Computed values

| Formula | Space group | Case | Theory | Result |
|---|---|---|---|---|
| orthorhombic MoW₂ | Fmmm, No. 69 | - | PBE | density of states within about 0.2 eV of the Fermi energy 0.518 states/eV per atom; avg. Fermi velocity vF 7.227 10⁵ m/s |
| monoclinic Sn₂InAu₂Ag₃ | Pm, No. 6 | - | WC | density of states within about 0.2 eV of the Fermi energy 0.326 states/eV per atom |
| Ni2GeSi | P21/m | - | PBE | density of states within about 0.2 eV of the Fermi energy 0.299 states/eV per atom |
| half-Heusler NiTiSb | - | - | PBEsol+SOC | density of states within about 0.2 eV of the Fermi energy 1.065 states/eV per atom; avg. Fermi velocity vF 2.516 10⁵ m/s |
| hexagonal RuPBr | P6̄m2, No. 187 | external pressure of 1 GPa | r2SCAN | density of states within about 0.2 eV of the Fermi energy 0.369 states/eV per atom; electron spin polarization in an energy window around EF -11.12 %; highest spin magnetic moment among all atomic sites 2.940 μB |
| monoclinic ordered Hf₀.₅Ti₀.₅Mo | P2/m, No. 10 | external pressure of 1.5 GPa | PBE | density of states within about 0.2 eV of the Fermi energy 1.108 states/eV per atom |
| trigonal SnWS₄ | P3m1, No. 156 | - | LDA | density of states within about 0.2 eV of the Fermi energy 0.208 states/eV per atom |
| monoclinic Al₄Ni₃ | C2/m, No. 12 | uniaxial strain ∥ [010]: -1% | PBE+rVV10L | density of states within about 0.2 eV of the Fermi energy 0.489 states/eV per atom |